Simulation summary

| Formula | Symmetry | Theory | Density of states N(E) averaged over approximately EF ± 0.2 eV [states/eV per atom] |
|---|---|---|---|
| Al2Ir | I41/amd | r2SCAN | 0.365 |